DFT results

In4Sb3P (P-43m) was studied in HSE06 (remark: doubtful: it includes the strain energy of another functional's geometry), where its enthalpy of mixing ΔH_mix from the F-43m end members InP and InSb equals 35.94 meV per atom.

In2SbP (P-4m2) was studied in PBE, where its enthalpy of mixing ΔH_mix from the F-43m end members InP and InSb equals 51.71 meV per atom.